Formula  Space group  Case  Theory  Result
SrNiSi2  R-3m, no. 166  As_Si center, site fraction 1/16  vdW-DF2  density of states within about 0.4 eV of the Fermi level 0.341 states/eV per atom
CaTeO4  P2/c, no. 13  Sc_Ca center, site fraction 1/8  HSE06  substitution energy -0.16 eV